First-principles data

Within BLYP, Au6ZnGa (Cmmm) is found to have an electronic density of states near the Fermi level (within about 0.2 eV) of 0.290 states/eV per atom.

NbRu5C4 (P4/mmm) was studied in r2SCAN (remark: doubtful), where its electronic density of states near the Fermi level (within about 0.2 eV) equals 0.593 states/eV per atom.

Within LDA, Pd3Pt (P6_3/mmc) is found to have an electronic density of states near the Fermi level (within about 0.2 eV) of 2.197 states/eV per atom.

Within WC, ordered In2Se0.5S0.5 (Amm2) is found to have an electronic density of states near the Fermi level (within about 0.2 eV) of 0.266 states/eV per atom.

CuTiNS (R-3m) (under 4 GPa) was studied in LDA, where its electronic density of states near the Fermi level (within about 0.2 eV) equals 0.142 states/eV per atom.

1T-TaS2 (P-3m1) was studied in BEEF-vdW, where its electronic density of states near the Fermi level (within about 0.2 eV) equals 0.530 states/eV per atom, its mean magnitude of the group velocity on the Fermi surface equals 4.972 10⁵ m/s, its arithmetic mean of the Voigt and Reuss shear moduli equals 21.57 GPa, its polycrystalline Young's modulus (Hill) equals 52.86 GPa, its stiffness matrix element C11 equals 152.7 GPa and its stiffness matrix element C12 equals 31.60 GPa.

C40 TaSi2 (P6422) (+1% uniaxial strain along [11-20]) was studied in HSE06, where its electronic density of states near the Fermi level (within about 0.2 eV) equals 0.251 states/eV per atom.

In2CoSn (P6_3/mmc) was studied in MS-PBEl, where its electronic density of states near the Fermi level (within about 0.2 eV) equals 0.513 states/eV per atom, its spin polarization near the Fermi level equals -0.82 % and its maximum spin magnetic moment on a single atom equals 1.054 Bohr magnetons.